Simulation summary

## Al4TeSeS2, sheet
LAK results
remark: doubtful
mean electron effective mass: 0.46 electron masses

## SSeSnZn [P3m1]
PBEsol results
elastic Debye temperature: 198.8 K

## stannous telluride, ultrathin sheet
MACE-MPA-0 (machine-learned potential) results
remark: doubtful: it relaxed to a cell whose proportions differ from the given one's by over 8%; without LO-TO splitting
highest zone-center phonon frequency: 153 cm⁻¹

## Al3BN4 [P3m1]
SevenNet-0 (machine-learned potential) results
volume: 10 Å³ per atom